Computed values

Within DFT-LDA, In2Al2PAs3(0 1 0) surface (Cm, monoclinic) (film thickness 8.2 Å) (remark: doubtful: it includes the strain energy of another functional's geometry) is found to have a surface energy of 0.77 J/m².
Within PET-OMAD-S (machine-learned potential), the (110) surface of CsCl-type CsI (Pm-3m) (13.2 Å film) is found to have a surface energy of 0.11 J/m².
Within GGA-PBE, the (010) surface of Nb2WMo (Cmmm) (4.5 Å film) (remark: doubtful: it includes the strain energy of another functional's geometry) is found to have a surface energy of 2.56 J/m².
indium(0 0 1) surface (Cmce, orthorhombic) (film thickness 5.1 Å) was studied in GGA-PBE (remark: doubtful: it includes the strain energy of another functional's geometry), where its surface energy equals 0.35 J/m². As measured, In (I4/mmm) has a mean surface energy of 0.63 J/m² (generally measured just below the melting point).
Within GGA-PBEsol, Pd2GeSi(0 1 0) surface (Pmc2_1, orthorhombic) (film thickness 6.2 Å) is found to have a surface energy of 1.76 J/m².
Cd4SeTe3(11-20) surface (R3m, rhombohedral) (film thickness 11.5 Å) was studied in PET-MAD-S 1.6 (machine-learned potential), where its surface energy equals 0.28 J/m².
In2GaPAs2(0 1 0) surface (Imm2, orthorhombic) (film thickness 6.2 Å) was studied in GGA-PBEsol, where its surface energy equals 0.67 J/m².
Within LAK, the (010) surface of ScAlN2 (C2/m) (7.6 Å film) (remark: doubtful: it includes the strain energy of another functional's geometry) is found to have a surface energy of 2.89 J/m².
The (10-10) surface of wurtzite AlN (P63mc) (10.8 Å film) was studied in PBE+D4 (remark: doubtful: it includes the strain energy of another functional's geometry), where its surface energy equals 2.53 J/m².
The (100) surface of PtPd (C2/m) (4.6 Å film) was studied in EAM (force field), where its surface energy equals 1.92 J/m².
The (11-20) surface of Sn2Si3C2Ge3 (R3m) (5.6 Å film) was studied in PET-MAD-S 1.6 (machine-learned potential), where its surface energy equals 0.70 J/m².
Within WC, the (001) surface of Ta3GeSi5 (C2) (19.8 Å film) (remark: doubtful: it includes the strain energy of another functional's geometry) is found to have a surface energy of 2.64 J/m².